Computed values

| formula | theory | remark | nearest-neighbor B-B distance (shortest) [Å] | minimum B–Ti separation [Å] | nearest-neighbor Ti-Ti distance (shortest) [Å] |
|---|---|---|---|---|---|
| the (11-24)[1-100] symmetric tilt grain boundary in AlB2-type TiB2 | DFT-r2SCAN | a lower structure may exist | 1.70 | 2.21 | 2.61 |